DFT results

With transition-state theory on r2SCAN+rVV10, we obtain for the reaction O-H* + Hf(MeCp)2Me(OMe) → O-Hf(MeCp)2Me* + MeOH (Hf(MeCp)2Me(OMe) = methoxo(methyl)bis(methylcyclopentadienyl)hafnium) on dried a-SiO2 with strained, exposed Si sites and 1.4 free OH/nm² (A = 1.45 nm², P = 10 Pa) (remark: this method missed its lab check on sticking probabilities; one patch of a glass that a learned potential made; the slab has a lower form; with estimated vibrations) a log10 of the pre-exponential factor for the reaction from the adsorbed state in s⁻¹ at 250 °C of 12.9 and a log10 k_fwd (k_fwd in s⁻¹, adsorbed reactant) at 250 °C of -0.9.